Computed values

According to r2SCAN, orthorhombic STeTi (space group I2₁2₁2₁, #24) has an enthalpy of formation of -0.9 eV/atom.

At the r2SCAN-L level, orthorhombic Hf₂P₂PdRu (space group Ama2, #40) (remark: doubtful: it includes the strain energy of another functional's geometry) shows an enthalpy of formation of -0.7 eV/atom.

At the PBEsol level, rhombohedral Ca₃PdPt₂Sr (space group R3̄m, #166) (25% unlike-species pairs, R3̄m ordering) shows an enthalpy of formation of -0.7 eV/atom.

According to r2SCAN, tetragonal BGa₂Hf₆ (space group P4/mmm, #123) has an enthalpy of formation of -0.3 eV/atom.

At the PET-OMat-S (machine-learned potential) level, rhombohedral PbTe₅Zn₄ (space group R3̄m, #166) shows an enthalpy of formation of -0.2 eV/atom.

According to HSE06, tetragonal Cu₈Li (space group I4/mmm, #139) has an enthalpy of formation of 0.0 eV/atom.

At the LDA level, monoclinic BaPb₂S₄Sr (space group P2/m, #10) shows an enthalpy of formation of -1.4 eV/atom.

According to r2SCAN, tetragonal Hf₂KLaO₆ (space group P4/mmm, #123) has an enthalpy of formation of -3.6 eV/atom.

According to PBEsol, tetragonal In₂ZnZr₃ (space group P4/mmm, #123) has an enthalpy of formation of -0.4 eV/atom.

At the r2SCAN level, tetragonal GaRh₆Zr (space group P4/mmm, #123) shows an enthalpy of formation of -0.5 eV/atom.

At the HSE06 level, tetragonal PbY₂Zn₂ (space group P4/mbm, #127) shows an enthalpy of formation of -0.5 eV/atom.

At the RPA@PBEsol level, tetragonal CoHgNi₂ (space group P4/mmm, #123) (remark: doubtful: it includes the strain energy of another functional's geometry) shows an enthalpy of formation of 0.1 eV/atom.